Computed values

Si vacancy near the interface of nitrided SiO2 on the polar faces of 4H-SiC, 5.8 Å into the 4H-SiC from interface 1, the Si face, (0001), of 4H-SiC against nitrided SiO2, at a site bonded to 4 C; r2SCAN (remark: one site in one model; the defect moves or rebonds away from this site; the same calculation in HSE06 missed its lab check); transition level above valence band of 4H-SiC (0/-1) 1.52 eV
near-interface C_Si defect in Al2O3/4H-SiC(0001), in 4H-SiC, 3.4 Å from interface 1 on the Si face (0001) facing Al2O3, bonded to 4 C; HISS (remark: one site in one model; one charge is only metastable; the same calculation in HSE06 missed its lab check); transition level above valence band of 4H-SiC (0/-1) 4.03 eV; transition level above valence band of 4H-SiC (0/-2) 3.83 eV